At the r²SCAN+U level, NiCoPt2O6 (R3, #146) shows a mean atomic volume of 11 Å3/atom. According to r2SCAN, EuMnSbH (P4/nmm, #129) has a formation energy from the elements of -0.7 eV per atom. At the r2SCAN level, Sc2CrBe3 (P63/mmc, #194) (non-spin-polarized) shows a D_calc of 3.45 g/cm³, a cohesive energy per atom of 3.71 eV per atom and an electronic DOS g(E_F) of 0.85 per eV per atom. At the r2SCAN level, Mg4VO5 (R-3m) shows a mean atomic volume of 9 Å3/atom. At the r2SCAN level, Zr5Ga4 (P63/mcm, #193) shows a D_calc of 6.99 g/cm³, an E_compound − E_competing phases of 47 meV atom⁻¹, a cohesive energy per atom of 5.04 eV per atom and an electronic DOS g(E_F) of 0.95 per eV per atom. At the r²SCAN+rVV10 level, NaAlSi (P4/nmm, #129) shows a magnetic moment of 0.0 μ_B/atom. At the r2SCAN level, ScNi4B2 (C2/c) shows a mean atomic volume of 11 Å3/atom. At the r2SCAN level, ScPd6Cu (Fm-3m, #225) shows a formation energy from the elements of -0.4 eV per atom. According to r2SCAN, BaSr6Pd (I4/m, #87) has a magnetic moment of 0.0 μ_B/atom. At the r²SCAN+rVV10 level, LiHg2InTe4 (I-42m, #121) shows a mean atomic volume of 34 Å3/atom. At the DD-r²SCANH with spin-orbit coupling level, HgS2O7 (P21/c) shows a smallest vertical gap relative to the band gap E_g, both from DD-r2SCANH of 0.09 eV. At the LDA level, RbIF8 (Amm2) shows a magnetic moment of 0.0 μ_B/atom. According to r2SCAN, Li8O(BO3)2 (P-1, #2) has a mean atomic volume of 9 Å3/atom. According to r2SCAN, Mn2TeO6 (P-31c) has a mean atomic volume of 11 Å3/atom. At the r²SCAN+rVV10 level, HfCS (P-3m1, #164) shows a magnetic moment of 0.0 μ_B/atom. According to r²SCAN+rVV10, Th(PO4)I (Cmcm, #63) has a D_calc of 6.22 g/cm³, an E_compound − E_competing phases of 45 meV atom⁻¹ and a cohesive energy per atom of 6.11 eV per atom.